Simulation summary

compound & symmetry & theory & result \\
\hline
molybdenum(III) oxide (Mo2O3) & #167 & r²SCAN+U, quasi-harmonic to first order & average linear thermal expansion coefficient at 300 K (r2SCAN+U) 3.4 ppm/K; average linear CTE (300–1000 K, r2SCAN+U) 4.6 ppm/K; thermodynamic Grüneisen parameter at 300 K from r2SCAN with a Hubbard U correction 0.74; r2SCAN+U thermal pressure coefficient at 300 K 1.95 MPa/K \\
F6NiPt & #148 & r²SCAN+U, quasi-harmonic to first order & average linear thermal expansion coefficient at 300 K (r2SCAN+U) 16.2 ppm/K; average linear CTE (300–1000 K, r2SCAN+U) 18.2 ppm/K; thermodynamic Grüneisen parameter at 300 K from r2SCAN with a Hubbard U correction 0.75; r2SCAN+U thermal pressure coefficient at 300 K 2.07 MPa/K \\
Mn5O8 & #12 & r²SCAN+U, quasi-harmonic to first order & average linear thermal expansion coefficient at 300 K (r2SCAN+U) 6.8 ppm/K; average linear CTE (300–1000 K, r2SCAN+U) 8.3 ppm/K; thermodynamic Grüneisen parameter at 300 K from r2SCAN with a Hubbard U correction 1.06; r2SCAN+U thermal pressure coefficient at 300 K 3.05 MPa/K; axial thermal expansivity α_a at 300 K using r2SCAN with a Hubbard U correction 7.5 ppm/K; α_b at 300 K from r2SCAN+U 6.6 ppm/K \\
manganese titanate-I & - & r²SCAN+U, quasi-harmonic to first order & average linear thermal expansion coefficient at 300 K (r2SCAN+U) 8.4 ppm/K; average linear CTE (300–1000 K, r2SCAN+U) 9.7 ppm/K; thermodynamic Grüneisen parameter at 300 K from r2SCAN with a Hubbard U correction 1.45; r2SCAN+U thermal pressure coefficient at 300 K 4.23 MPa/K \\